Simulation summary

Within GGA-PBEsol, tetragonal Mn₂FeAl₃ (No. 123) (+4.5% shear, axes [001] and [110]) is found to have a net moment of 0.69 μB per atom.

Within HISS, 1T-vanadium(IV) selenide is found to have a net moment of 0.46 μB per atom.